Formula  System  Theory  Remark  Result
gaseous [MgBr2]2  name: magnesium dibromide dimer  B2GP-PLYP-D3(BJ)//ωB97X-D3(BJ)  not checked against measurements  IP_ad 9.63 eV; electron affinity (vertical) 0.68 eV; adiabatic EA with rearrangement of the anion 1.82 eV; VDE of the anion after isomerisation 2.74 eV
gaseous Mo(CO)(CNMe)  name: carbonyl(methyl isocyanide)molybdenum  PBE0-D3(BJ)//ωB97X-D3(BJ)  not checked against measurements; a ground state's spin is unsure  IP_ad 5.82 eV; electron affinity (vertical) 0.71 eV; EA_adiab 1.07 eV
gaseous Pt(CO)2  name: dicarbonylplatinum  B2GP-PLYP-D3(BJ)//ωB97X-D3(BJ)  this method's mean absolute error is over its lab check's limit  IP_ad 9.17 eV
gaseous SiOF2  name: difluorooxosilicon  r²SCAN-D4//ωB97X-D3(BJ)  -  IP_ad 11.48 eV
gaseous SeCl(OiPr)  name: chloro(isopropoxo)selenium  r²SCAN-D4//ωB97X-D3(BJ)  not checked against measurements; the ion is at best metastable  IP_ad 8.21 eV
gaseous (SiMe2OMe)2O  name: 1,3-dimethoxytetramethyldisiloxane  ωB97M-V//ωB97X-D3(BJ)  not checked against measurements  first adiabatic ionization energy (cation relaxes to a rearranged structure) 8.53 eV
gaseous CH3CF2  name: 1,1-difluoroethyl radical  r²SCAN-D4//ωB97X-D3(BJ)  -  IP_ad 7.79 eV
gaseous BH(NHtBu)  name: (tert-butylamido)hydridoboron  ωB97M-V//ωB97X-D3(BJ)  not checked against measurements  IP_ad 6.08 eV
gaseous Mo(MeCp)  name: (methylcyclopentadienyl)molybdenum  B2GP-PLYP-D3(BJ)//ωB97X-D3(BJ)  this method's mean absolute error is over its lab check's limit  IP_ad 5.42 eV
gaseous Os(OH)2  name: dihydroxoosmium  PBE0-D3(BJ)//ωB97X-D3(BJ)  not checked against measurements; a ground state's spin is unsure  IP_ad 8.11 eV
gaseous CBr  name: bromomethylidyne radical  ωB97M-V//ωB97X-D3(BJ)  -  IP_ad 8.68 eV
gaseous RhCl2  name: rhodium dichloride  B2GP-PLYP-D3(BJ)//ωB97X-D3(BJ)  not checked against measurements; a ground state's spin is unsure  IP_ad 9.91 eV
gaseous AlH2(CF3)  name: dihydrido(trifluoromethyl)aluminium  CCSD(T)//ωB97X-D3(BJ)  not checked against measurements  first adiabatic ionization energy (cation relaxes to a rearranged structure) 9.73 eV; electron affinity (vertical) 0.59 eV; EA_adiab 1.06 eV; vertical electron detachment energy of the anion 1.84 eV
gaseous ZnMe(CH2tBu)  name: methyl(neopentyl)zinc  PBE0-D3(BJ)//ωB97X-D3(BJ)  not checked against measurements  IP_ad 8.10 eV
gaseous SF2Br  name: bromodifluorosulfur  r²SCAN-D4//ωB97X-D3(BJ)  -  IP_ad 8.20 eV
gaseous IrS2  name: iridium disulfide  B2GP-PLYP-D3(BJ)//ωB97X-D3(BJ)  not checked against measurements; a ground state's spin is unsure  first adiabatic ionization energy (cation relaxes to a rearranged structure) 9.24 eV
gaseous SiH(iBu)  name: hydrido(isobutyl)silicon  ωB97M-V//ωB97X-D3(BJ)  not checked against measurements  IP_ad 7.80 eV
gaseous CClBr2  name: dibromochloromethyl radical  r²SCAN-D4//ωB97X-D3(BJ)  -  IP_ad 7.87 eV
gaseous MoOI2  name: diiodooxomolybdenum  CCSD(T)//ωB97X-D3(BJ)  not checked against measurements  IP_ad 8.53 eV; EA_adiab 2.37 eV
gaseous CH3CH2CH(CH3)N  -  ωB97M-V//ωB97X-D3(BJ)  not checked against measurements  first adiabatic ionization energy (cation relaxes to a rearranged structure) 6.18 eV
gaseous Fe(C6H6)  name: (benzene)iron  r²SCAN-D4//ωB97X-D3(BJ)  not checked against measurements; a structure keeps a stray imaginary mode  IP_ad 6.04 eV
gaseous Cr(CO)4  name: tetracarbonylchromium  PBE0-D3(BJ)//ωB97X-D3(BJ)  a ground state's spin is unsure  IP_ad 6.89 eV
gaseous Rh(C2Me2)  name: (2-butyne)rhodium  ωB97M-V//ωB97X-D3(BJ)  not checked against measurements; a ground state's spin is unsure  IP_ad 6.83 eV
gaseous AsH(SiMe3)  name: hydrido(trimethylsilyl)arsenic  ωB97M-V//ωB97X-D3(BJ)  not checked against measurements  first adiabatic ionization energy (cation relaxes to a rearranged structure) 7.35 eV